Calculated properties

formula; space group; case; method; remark; result
Au2HgSiS3Te; Cm; -; SCAN+rVV10; -; atomic volume 24.1 Å³ per atom
Sc2HfSe4; Cmmm; -; MS1; -; atomic volume 22.7 Å³ per atom
LiBiOSe; P4/nmm; -1.5% biaxial strain in the (001) plane; MS1; -; atomic volume 17.5 Å³ per atom
Mg4Se3Te; Cm; +1% uniaxial strain along [010]; GGA-PBEsol; -; atomic volume 27.9 Å³ per atom
AgAlSnTeS3; P1; -; r²SCAN; -; atomic volume 26.7 Å³ per atom
In3Al2P2As3; R3m; -; B3LYP; -; K0 61 GPa
CsLiSe; P4/nmm; -; r²SCAN; -; calculated energy gap 2.85 eV
V-W-Al compound VWAl; Cmcm; -; vdW-DF2; -; DOS near EF (about ±0.2 eV) 0.511 states/eV per atom
Re-Rh compound ReRh2; Cmcm; at 2.5 GPa; r²SCAN; -; "largest Rh–ligand distance in the first coordination shell 2.758 Å; ΔV/V -0.735 %"
MgCd2Zn3Se6 (magnesium cadmium zinc selenide); Pmm2; -; DD-RSH-CAM; -; calculated energy gap 2.62 eV
Ni-Al compound NiAl5; C2/m; -; EAM (force field); -; atomic volume 15.8 Å³ per atom
Na3HF2; P-3m1; -; PET-MAD-S 1.6 (machine-learned potential); -; lowest zone-centre optic mode frequency (negative when imaginary) 122.2 1/cm
Pt-Cu-In compound Pt2CuIn; Pmmm; -; r²SCAN; -; "DOS near EF (about ±0.2 eV) 0.244 states/eV per atom; Fermi-surface average of vF 9.466 10⁵ m/s; isotropically averaged Drude plasma energy 6.415 eV; mean ρ0 × λ over crystal directions 12.43 10⁻¹⁶ Ω m²; energy relative to the I4/mmm phase 46.03 meV per atom"
W-Cu compound W4Cu; I4/m; -; HSE; doubtful: the average over energy may be far from the value at the Fermi level itself, and can even change the other way; DOS near EF (about ±0.2 eV) 0.516 states/eV per atom
Mg-Ni-Cu compound Mg2NiCu; Fm-3m; -; EAM (force field); -; atomic volume 16.9 Å³ per atom
Pt2Co5NiGe4 (platinum cobalt nickel germanide); Fmm2; -; HSE; doubtful: the cell isn't fully relaxed; formation energy from the elements -0.25 eV/atom